DFT results

Formula; System; Functional; Remark; Shortest bond length F-Cu (to the surface) [Å]; Longest bond length F-Cu (to the surface) [Å]; Height above the adsorbate-free surface's top heavy atom [Å]
pristine Cu2O(111); F atom (bonded to 2 Cu of the surface) of reacted NF3 (split into NO (with O from the slab, with no bond to the surface) and 3 × F (on Cu)), θ = 0.81 nm⁻²; r²SCAN+rVV10; "another termination may be more stable; the surface is metastable, as it has a lower form; includes a rearrangement of the slab; other products may be lower"; 2.01; 2.03; 0.4